Calculated properties

B2GP-PLYP-D3(BJ)//ωB97X-D3(BJ) gives the gas-phase dissociative electron attachment e⁻ + Si(OMe)3(Me-amd) → Si(OMe)2(Me-amd)⁻ (rearranged) + OCH3 (Me-amd: N,N'-dimethylacetamidinato) (remark: not checked against measurements) a thermochemical threshold energy at 0 K of 3.98 eV.
r²SCAN predicts that Zn diffusing along the Rh(111)/TiN(111) CSL interface (N termination) (domain-matched at 16:13 surface unit cells, 13.9° twist, TiN carrying strains of -0.4% and -0.4%) (remark: this method missed its lab check; an idealized interface) has a segregation energy from its most stable site in bulk Rh (negative if bound) of -0.37 eV.
RPBE gives V₂AlC (space group P6₃/mmc, No. 194) (MAX phase, (0001)[11̄00] shear, other stresses relaxed) a true shear stress (at 12.2% shear strain) of 12.4 GPa, a true shear stress (at 12.7% shear strain) of 12.3 GPa, a true shear stress (at 13.1% shear strain) of 12.0 GPa and a true shear stress (at 14% shear strain) of 10.7 GPa.
BEEF-vdW on rev-vdW-DF2 geometries predicts that an ordered monolayer of the phosphonic acid C6H2F5O3P (R-PO(OH)2 → RPO3H* + ½ H2, R = pentafluorophenyl) on bare (111)-oriented aluminum surface (1-molecule cell, 2.9 molecules/nm²) (remark: this kind of calculation missed its lab check; such changes were mostly too negative; a thicker slab binds a little more weakly) has a change in work function on coating of -0.26 eV.
DD-r²SCAN gives a nitrogen substitutional on oxygen in tetragonal GeO₂ (total spin moment of 1 μB in the 0 charge state and 0 μB in the -1 charge state) (remark: such values missed their lab check) an emission width at 0 K (hole capture at charge -1) of 0.65 eV.
r²SCAN on r²SCAN+rVV10 geometries gives a C atom (bonded to 2 H, N and C) of intact adsorbed BuNH2 on bare Co(0001) (coverage 1.19 per nm²) (remark: the hole is probably overscreened in this small cell) a Bader charge of C (with the core hole, counting its charge) of -0.78 e and an adsorbate's gain of Bader electrons with the core hole (which overstates the charge transfer) of 0.40.
harmonic transition-state theory on rev-vdW-DF2 predicts that the reaction Al(acac)Cl2* → Al(acac)Cl* + Cl* on Al-terminated Ni2Al3(10-11) (acac: acetylacetonate) (remark: this method missed its lab check on barriers) has a log10 of the forward rate constant in s⁻¹ (200 °C) of 11.5, a log10 of the forward rate constant in s⁻¹ (300 °C) of 11.7, a log10 of the forward rate constant in s⁻¹ (400 °C) of 11.9, a log10 of the backward rate constant in s⁻¹ (300 °C, per site at unit coverages) of 9.3 and a log10 of the reaction probability per collision from the gas (300 °C) of 0.0.
rev-vdW-DF2 predicts that an ordered monolayer of the amine C18H39N (R-NH2 → RNH2*, R = octadecyl) on adsorbate-free α-Al₂O₃(11̄02) (remark: this kind of calculation missed its lab check) has a packing density with the lowest energy per molecule (out of 2.74 and 4.11) of 4.11 molecules/nm².